At the DFT-PBEsol level, monoclinic HfWO₅ in Pm (-1% biaxial strain in the (001) plane) (remark: doubtful) shows a reciprocal of the direction-averaged inverse hole effective mass of 2.467 m0.
According to rev-vdW-DF2, monoclinic AuCl₃ (auric chloride) in P2₁/c has a reciprocal of the direction-averaged inverse hole effective mass of 1.829 m0.